Simulation summary

orthorhombic CaMg₂Pt in #63; r2SCAN; net magnetic moment μ 0.00 Bohr magnetons per atom
Sr15In16GeO40 in P1; r2SCANh; net magnetic moment μ 0.00 Bohr magnetons per atom